Calculations on the neutral V_Zr defect in Zr₂RuGa₃ [P6₃/mmc, No. 194] (36-atom cell) with HSE06 hybrid DFT yield an average DOS within approximately ±0.4 eV of the Fermi level of 0.412 states/eV per atom.

Calculations on the Ge_Sn defect (site 2 of 2) in CdSn₃Se₄ [P4/mmm, No. 123] (1 in 12) with r2SCAN meta-GGA (remark: doubtful: the cells may differ in a second way, such as a distortion that only some of them made, so their differences needn't come from the stated change) yield an average DOS within approximately ±0.4 eV of the Fermi level of 0.045 states/eV per atom.

With SG4, we obtain for Mg substituting for Si (next to 6 Si) in GeSi7 [R-3m] (1 in 28) an average DOS within approximately ±0.4 eV of the Fermi level of 0.489 states/eV per atom.

Calculations on a neutral O interstitial in RuCuAl3 [I4mm] (25-atom cell) with DFT (PBEsol) yield an average DOS within approximately ±0.4 eV of the Fermi level of 0.276 states/eV per atom.

Calculations on the Si_In defect in Sc₆In₂O [Fm3̄m, No. 225] (1 in 8) with HSE06 hybrid DFT yield an average DOS within approximately ±0.4 eV of the Fermi level of 0.812 states/eV per atom.

Calculations on the F_C defect in Ti₂AlC MAX phase [P6₃/mmc, No. 194] (1 in 8) with DFT-LDA yield an average DOS within approximately ±0.4 eV of the Fermi level of 0.460 states/eV per atom.

Calculations on the neutral Si_Mg defect in MgRuCoSi [F4̄3m, No. 216] (32-atom cell) with r2SCAN+rVV10 yield an average DOS within approximately ±0.4 eV of the Fermi level of 0.345 states/eV per atom.

With DFT (PBEsol), we obtain for the Cd_Mg defect in SrMgIn₂Al [I4̄m2, No. 119] (1 in 5) an average DOS within approximately ±0.4 eV of the Fermi level of 0.276 states/eV per atom.